[r2SCAN+DMFT at 600 K, paramagnetic] CuB2O4 (I-4), double counting: following, bands: r2scan, kelvin: 600: largest long-lived local moment along one axis in paramagnetic DMFT = 0.91 μB, largest DMFT instantaneous on-site magnetic moment (z component) = 0.96 μB